According to PBEsol on HSE06 geometries, Cl on O's site next to a vacancy of Al in α-Al2O3 (space group R-3c) (charge -1, spin 1/2, about C1 symmetry, nucleus: Al with 6 O at 1.82 to 2.00 Å, 1.88 Å from the atom with the most spin) has an aluminum-27 nuclear quadrupole coupling eQV_zz/h of -2.16 MHz and a Voronoi spin population of the atom of -0.002 electrons.

According to ωB97X-D3(BJ), the transition state of the gas-phase reaction CoCp(CO) + Si(CH3)(OSiH3)3 → Co(Si(OSiH3)3)(CH3)Cp(CO) (singlet path; second reactant: a molecular model of a methyl; surface modeled: a low-k organosilicate) (remark: another of the model's groups binds in the highest saddle, which may lie too low) has an absolute value of the imaginary frequency of 163 cm^-1, a bond length d_Co–H of the additional bond between the two reacting species of 1.86 Å, an order of the additional cobalt-hydrogen bond between the two reacting species from Mayer analysis of 0.15 and a Hirshfeld charge of the first reactant fragment of 0.09 e.

According to HSE06+rVV10 on r2SCAN+rVV10 geometries, Na adatom on free-standing O-doped 1H-MoS2 monolayer (one upper-face S replaced by O) (remark: the same calculation in r2SCAN+rVV10 missed its lab check) has a maximum binding energy over all sites, relative to the free atom (positive = bound) of 1.88 eV, a relative energy of the permeation transition state (reference: isolated atom) of 5.57 eV, a ΔE_min (ref. adatom on pristine sheet) of -0.42 eV and an energy of the penetration transition state referenced to the adatom on the pristine sheet of 7.03 eV.

At the HSE06 on r2SCAN geometries level, an O atom (bonded to 1 In, 2 Ga and 1 Zn; 3.79 Å from the defect) at an O vacancy (charge +2; the missing O was bonded to 2 In and 1 Ga; nearest metals Ga at 2.1 Å, In at 2.4 Å, In at 2.8 Å, Ga at 3.5 Å and In at 3.8 Å) in amorphous InGaZnO4 (cooled at 270 K/ps) (remark: such values missed their lab check; a learned potential made the glass; includes a lasting rearrangement of the glass) shows a NQCC C_Q for ¹⁷O of -2.60 MHz.

According to PBE0-D3(BJ)//ωB97X-D3(BJ), the gas-phase dissociative ionization e⁻ + AsH2Me → AsH2⁺ + CH3 + 2 e⁻ (remark: not checked against measurements) has a thermodynamic threshold (T = 0 K) of 12.11 eV.

At the r2SCAN ΔSCF on r2SCAN+rVV10 geometries level, a surface Si atom (bonded to H, 4 Ni and Si; 0.2 Å above the adsorbate-free surface's top heavy atom) beside reacted MeSH (split into CH3S (on Si) and H (on Si)) on bare, unpassivated NiSi(010) (space group No. 62, Pnma setting, b shortest) (coverage 0.89 per nm²) (remark: its lab check passed, but had no case like this; the thin slab distorts; the surface is metastable, as it has a lower form; other products may be lower) shows a Si 2p3/2 binding energy (referenced to the Fermi level, calibrated to one measured line) of 99.14 eV, a Si 2p3/2 binding energy shift relative to the substrate peak of -0.43 eV, an initial-state Si 2p3/2 chemical shift referenced to the substrate signal of -0.53 eV and a relaxation contribution to the Si 2p3/2 chemical shift with respect to the substrate peak of 0.10 eV.

According to transition-state theory on r2SCAN+rVV10 (no better than guessing on published processes), the initial uptake of MoCl5 after the inhibitor dichlorodimethylsilane (100 Pa; a full layer wherever it stays) on bare W(110) versus amorphous Si3N4 with 4.3 NH2 and 4.3 NH per nm² (precursor at 10 Pa) (remark: this method missed its lab check on sticking probabilities; first steps on ideal surfaces, not a film's selectivity; one patch of a glass that a learned potential made; the slab has a lower form; this approach missed its lab check on selectivity; uptake on Si3N4 is rough; uptake on W(110) may be too high) has a lg of the substrate-to-substrate uptake rate ratio, W(110) divided by Si3N4, T = 250 °C of 8.6, a lg of the substrate-to-substrate uptake rate ratio, W(110) divided by Si3N4, T = 400 °C of 8.0 and a lg of the substrate-to-substrate uptake rate ratio, W(110) divided by Si3N4, T = 550 °C of 7.6.

According to HSE06, Zr(Si) in β-Si3N4 (charge -1, spin 1/2, about Cs symmetry, nucleus: Si with 4 N at 1.65 to 1.75 Å, 3.06 Å from the atom with the most spin, mean of 2 alike) (remark: the isotropic part lacks core polarization) has a ²⁹Si principal hyperfine coupling constant (smallest in magnitude) of -49.0 MHz, an intermediate-magnitude principal value of the ²⁹Si hyperfine tensor of -49.3 MHz and a largest-magnitude principal component of A(²⁹Si) of -57.0 MHz.

At the r2SCAN ΔSCF on r2SCAN+rVV10 geometries level, a C atom (bonded to H and 2 C; one of 5 alike) of intact adsorbed aniline on pristine monoclinic HfO2(001) (coverage 0.95 per nm²) (remark: not checked against measurements; the surface is metastable, as it has a lower form) shows a core-level C 1s binding-energy shift (relative to C bonded to H and 2 C in gaseous aniline, 1.39 and 1.39 Å from its heavy neighbours) of 0.24 eV, an initial-state part of the C 1s shift (relative to C bonded to H and 2 C in gaseous aniline, 1.39 and 1.39 Å from its heavy neighbours) of 1.21 eV and a final-state (screening) part of the C 1s shift (relative to C bonded to H and 2 C in gaseous aniline, 1.39 and 1.39 Å from its heavy neighbours) of -0.97 eV.

According to r2SCAN+rVV10, Gd-substituted polar orthorhombic HfO2 with Gd on 12.5% of cation sites and 3.12% of the O sites vacant to compensate it (stress-free, one quasi-random Hf28Gd4O62 cell) (remark: not checked against measurements) has an arithmetic mean of the Voigt and Reuss bulk moduli of 209 GPa and a polycrystalline shear modulus in the Hill approximation of 92 GPa.

According to r2SCAN+rVV10, the etch step (*Ge)2(*GeH)Si(OH) + H2O(g) + H2O(g) → (*Ge)(*GeH)Si(OH)2 + *GeH + H2O(g) (H2O breaking the Si-Ge back bond, with a second H2O as the proton's relay) on Si0.5Ge0.5(100)-(2×1), with one H on each dimer atom (at the Si that starts bonded to O at 1.66, Ge at 2.39, Ge at 2.39 and Ge at 2.46 Å, whose 2.39 Å bond breaks, 1.22 nm² cell) (remark: not checked against measurements; one random arrangement of the alloy) has an E_coads (both molecules before reaction, negative when bound) of -1.01 eV, an E_rxn (non-interacting products minus non-interacting reactants) of -0.38 eV, an overall reaction energy at the best site identified (reactants and products both separated) of -0.44 eV, a reaction energy ΔEr (free reactants to adsorbed products, desorption excluded) of -0.81 eV and a desorption energy E_des of the volatile product of 0.43 eV.

At the HSE06 on r2SCAN+rVV10 geometries level, wurtzite-type AlN with zinc substituted on 16.7% and hafnium on 16.7% of the cation sites ((0001) film at +1% biaxial strain, one quasi-random Al32Zn8Hf8N48 cell) (remark: this method missed its lab check) shows a calculated electronic band gap (counting any defect levels) of 3.28 eV.

According to ωB97M-V//PBE0-D3(BJ), the gas-phase reaction GaF3(SMe2) → GaF3 + Me2S (remark: this method missed its lab check) has an enthalpy of bond dissociation at 298 K of 126.6 kJ mol⁻¹, a ΔG (298 K, 1 bar) of 83 kJ mol⁻¹, a ΔG (500 K, 1 bar) of 52 kJ mol⁻¹ and a ΔG (700 K, 1 bar) of 21 kJ mol⁻¹.

According to RPBE, Mn substituting for Ru at the Σ3 (111)[1-10] symmetric tilt grain boundary in CsCl-type RuAl (one solute atom per 0.62 nm²) (remark: not checked against measurements) has a solute segregation energy to the energetically preferred site from a substitutional site in bulk RuAl (negative if bound) of -0.17 eV.

According to PBEsol ΔSCF on HSE06 geometries, an O atom (bonded to 2 Si at 1.61 Å with an angle of 142°; 5.8 Å into the amorphous SiO2 from the interface) in a stack of (001)Si/SiO2 structure at 1.5% equibiaxial compressive strain (remark: atoms' shifts narrowly missed their lab check; one small model of the interface) has an O 1s XPS peak shift towards higher binding energy from the average position inside the amorphous SiO2 of -0.05 eV, an initial-state ΔBE(O 1s) vs. mean line in the a-SiO2 interior of -0.05 eV and a final-state screening component of the O 1s XPS shift from the mean line in the bulk-like region of the amorphous SiO2 of 0.00 eV.

At the PBEsol on r2SCAN+rVV10 geometries level, rutile-phase TiO2 containing 2 Al in place of Ti and 2 F in place of O per 8 formula units (lowest arrangement found, stress-free, space group Cm, the ideal rutile cell's axes a ≤ b) (remark: not checked against measurements) shows an average oxygen Born charge along a of -2.54 e, a mean Born charge of oxygen in the b direction of -2.54 e, an average c-axis Born charge of oxygen of -3.15 e, an average fluorine Born charge along a of -1.49 e, a mean Born charge of fluorine in the b direction of -1.49 e and an average c-axis Born charge of fluorine of -1.53 e.

According to B2GP-PLYP-D3(BJ)//ωB97X-D3(BJ), dissociative electron capture by gaseous MoBr(CO)2 to give Mo(CO)2 + Br⁻ (remark: not checked against measurements; a ground state's spin is unsure) has a thermodynamic threshold (T = 0 K) of 0.40 eV.

According to RPBE, Ti on Si's site in C54 TiSi2 (space group Fddd) (remark: not checked against measurements) has a relaxation volume ΔV_rel of 5.9 Å^3, a formation energy sensitivity to equibiaxial tensile strain in the (001) plane, ∂E_form/∂ε of -27 meV/% and a ∂E_form/∂ε for [100] uniaxial loading with free lateral relaxation, tensile strain positive of -22 meV/%.

At the harmonic transition-state theory on optB88-vdW//rev-vdW-DF2 level, H2* → 2 H* on H-precovered Rh(211) (15.0 H/nm²) (1.07 nm² cell) (remark: the same calculation in rev-vdW-DF2 missed its lab check on clean surfaces' barriers; a pose with a barely broken bond is lower; an adsorbed state may be short-lived; only a state on top of the layer, and a chemisorbed one may have been missed; it may split as it lands; getting through the layer probably has a higher barrier) shows a 200 °C forward rate constant, log10(k/s⁻¹) of 8.7, a 300 °C forward rate constant, log10(k/s⁻¹) of 8.9 and a 400 °C forward rate constant, log10(k/s⁻¹) of 9.0.

According to HSE06, an O vacancy near the interface of SiO2 on the (0001) and (000-1) faces of 4H-SiC (4.3 Å into the amorphous SiO2 from interface 2, the C face, (000-1), of 4H-SiC against SiO2, at a site bonded to 2 Si) (remark: one site in one model; shallow levels aren't counted) has an energetically favored charge state across the whole 4H-SiC bandgap of 0.00 e.

According to vdW-DF2, C2H2 adsorbed on bare Cu(111) (coverage 1.14 per nm², intact) (remark: the same calculation in r2SCAN+rVV10 missed its lab check) has an energy of adsorption, negative when adsorption is favorable of -0.35 eV.

According to r2SCAN+rVV10, Rh substituting for Mo in free-standing monolayer 2H-MoS2 (remark: a lower bound, as the guest's own compounds aren't counted; not checked against measurements) has a neutral defect formation energy (Mo-rich, Rh from fcc Rh) of 4.07 eV and a neutral defect formation energy (S-rich, Rh from fcc Rh) of 1.29 eV.

At the PBEsol level, Sr3Zr2O7 (Ruddlesden-Popper) ((001) film at +2% biaxial strain, space group Cmc21, the ideal Ruddlesden-Popper cell's axes a ≤ b, single domain at 0 K and fixed strain) (remark: not checked against measurements; the cell is polar, so this may be a frozen ferroelectric's response) shows an effective out-of-plane k value over ±1 MV/cm of 17.9, an out-of-plane polarization change ΔP⊥ under an applied field of 1 MV/cm of 1.50 μC/cm2 and a capacitive energy density at 1 MV/cm (E ⊥ film plane) of 0.75 J/cm³.

According to r2SCAN+rVV10, perovskite-structured PbTiO3 ((001) film at -3% biaxial strain, space group P4mm, pseudocubic axes a ≤ b) (remark: not checked against measurements; functionals give different forms of the perovskite cell; the cell is polar, so this may be a frozen ferroelectric's response) has an ionic polarization P_ion (nominal charges) of 63.8 μC/cm2.